| compound | case | functional | remark | result |
|---|---|---|---|---|
| Si(100)-(2×1), with one Cl on each dimer atom | C atom (in CH3; bonded to 3 H, and to Si of the surface) of reacted InMe3 (split into C2H6ClIn (with Cl from the slab, with no bond to the surface) and CH3 (on Si)), coverage 0.85 per nm² | r2SCAN on r2SCAN+rVV10 geometries | other products may be lower | ground-state Bader charge of C -0.82 e; atoms-in-molecules (AIM) charge on C with the core vacancy present and its charge counted -1.44 e; Bader electrons gained by the adsorbate upon core-hole creation (overestimates the charge transfer) 0.31 |
| uncovered (0001) face of ruthenium | C atom (in CH3In; bonded to 3 H and In) of reacted InMe3 (split into CH3In (on Ru) and 2 × CH3 (on Ru)), at a coverage of 0.99/nm² | r2SCAN on r2SCAN+rVV10 geometries | other products may be lower; the hole is probably overscreened in this small cell; a charge-transfer final state, so the main line may lie higher | atoms-in-molecules (AIM) charge on C with the core vacancy present and its charge counted -1.20 e; Bader electrons gained by the adsorbate upon core-hole creation (overestimates the charge transfer) 0.89 |
| α-cristobalite SiO2(101) with 2.4 OSiMe3 and 2.4 OH per nm² | C atom (in C4H8O; bonded to 3 H and C) of reacted butanal (turned into C5H11O (with CH3 from the slab, on Si)), coverage 0.61 per nm² | r2SCAN on r2SCAN+rVV10 geometries | one of several forms of this termination; other products may be lower | ground-state Bader charge of C 0.00 e; atoms-in-molecules (AIM) charge on C with the core vacancy present and its charge counted -1.08 e; Bader electrons gained by the adsorbate upon core-hole creation (overestimates the charge transfer) 0.12 |
| am-HfO2 with a surface OH concentration of 6.7 per nm² | C atom (in CH3; bonded to 3 H, and to O of the surface) of reacted CH2 (turned into CH3 (with H from the slab, on O)), at a coverage of 0.84/nm² | r2SCAN on r2SCAN+rVV10 geometries | one small patch, and a learned potential made the glass; other products may be lower | ground-state Bader charge of C 0.53 e; atoms-in-molecules (AIM) charge on C with the core vacancy present and its charge counted -0.59 e; Bader electrons gained by the adsorbate upon core-hole creation (overestimates the charge transfer) 0.63 |